DFT results

According to HSE, the (010) surface plane of In₃GaP₃Sb [Amm2] (film thickness 12.5 Å) has an electron affinity of 4.1 eV.

According to r²SCAN, the (112̄0) surface plane of GeHfO₃ [R3m] (film thickness 5.8 Å) has an electron affinity of 2.7 eV.

At the r²SCAN level, the (110) surface plane of RbAlS₂ [Ama2] (film thickness 5.2 Å) shows an electron affinity of 2.1 eV.

According to HISS, the (100) surface plane of In₃Al₂AsSb₄ [C2] (film thickness 14.9 Å) has an electron affinity of 3.9 eV.

According to r2SCAN+rVV10, the (010) surface plane of Ge₂Sb₂SeTe₄ [Cm] (film thickness 5.9 Å) has an electron affinity of 3.8 eV.

At the vdW-DF3-opt1 level, the (100) surface of Hg2Zn3S4Se [I-4m2] (7.9 Å film) shows an electron affinity of 4.7 eV.

According to HSE03, a freestanding sheet of Lu₂PbCl₂ [R3̄m] (1L) has an electron affinity of 3.2 eV.

At the GGA-PBEsol level, the (100) surface plane of Ba₂InO₃F [P4/nmm] (film thickness 8.3 Å) shows an electron affinity of 2.7 eV.

According to GGA-PBEsol, the (010) surface plane of KLi₂As [Pmmn] (film thickness 9.9 Å) has an electron affinity of 2.1 eV.

At the MS1 level, a sheet of MgVI4 [P2/m] (2 layers) shows an electron affinity of 2.8 eV.

According to r2SCAN+D4, the (112̄0) surface plane of MgHg₃SeTe₃ [R3m] (film thickness 6.8 Å) has an electron affinity of 4.1 eV.

At the HSE level, the (100) surface of In3P2As [Pmn21] (4.2 Å film) shows an electron affinity of 3.3 eV.

At the LDA level, the (010) surface plane of Al₃PAs₂ [Imm2] (film thickness 6.0 Å) shows an electron affinity of 5.2 eV.

At the r2SCAN+D3(BJ) level, a freestanding sheet of Pb₂CdI₆ [P3̄1m] (1L) shows an electron affinity of 3.6 eV.

According to r²SCAN, a sheet of GeO has an electron affinity of 2.9 eV.

At the HISS level, a (001)-oriented film of CaSn₂Te₃ (thickness ≈ 13 Å, indexed as {110} in the underlying cubic cell, Se substituted for the outermost Te) shows an electron affinity of 4.4 eV.

At the mTASK level, the (010) surface of ScTaO4 [Pmn21] (12.6 Å film) shows an electron affinity of 1.8 eV.

At the GGA-PBEsol level, the (010) surface plane of Ca₂CrNbO₆ [P2₁/c] (film thickness 11.0 Å) (remark: not the ground state) shows an electron affinity of 3.6 eV.

At the r2SCAN+rVV10 level, the (010) surface plane of CaH₂PbO₂Br₂ [Cm] (film thickness 7.8 Å) shows an electron affinity of 2.3 eV.

According to GGA-PBEsol, the (112̄0) surface plane of YH₂Cl [P6/mmm] (film thickness 11.4 Å) has an electron affinity of 3.6 eV.

At the r²SCAN level, the (010) surface of CdZn3S3Te [Cm] (4.0 Å film) shows an electron affinity of 3.0 eV.

According to LDA, the (010) surface of Li2ZrO3 [Cmmm] (19.0 Å film) has an electron affinity of 2.7 eV.

According to rev-vdW-DF2, the (110) surface plane of BaAgSbSe₃ [P2₁/m] (film thickness 11.3 Å) has an electron affinity of 3.3 eV.

At the r2SCAN+rVV10 level, the (001) surface of PbBiO2F [P21/m] (14.4 Å film) shows an electron affinity of 2.2 eV.

At the GGA-PBEsol level, the (110) surface plane of Sc₄GeTe₄ [C2/m] (film thickness 7.6 Å) shows an electron affinity of 4.2 eV.

At the HSE level, a (10-11) film of ZrGe2O6 (about 12 Å thick (on the ordered crystal's own axes), with Se for the outermost O) shows an electron affinity of 3.3 eV.

According to BEEF-vdW, the (112̄0) surface plane of rubidium calcium chloride [R3c] (film thickness 11.3 Å) has an electron affinity of 2.7 eV.

According to HSE, the (101̄0) surface plane of strontium phosphide [P3̄m1] (film thickness 8.8 Å) has an electron affinity of 3.4 eV.

According to HSEsol, the (010) surface of Ba2ThCu2Se5 [C2/m] (4.2 Å film) has an electron affinity of 2.5 eV.

At the r²SCAN level, the (11-20) surface of ZnGaAsS [R3m] (5.9 Å film) shows an electron affinity of 4.3 eV.

At the HSE level, the (100) surface of Rb2KTcO4 [I-4] (12.7 Å film) shows an electron affinity of 1.9 eV.

According to GGA-PBEsol, the (110) surface plane of aluminum niobate [C2/c] (film thickness 8.6 Å) has an electron affinity of 4.1 eV.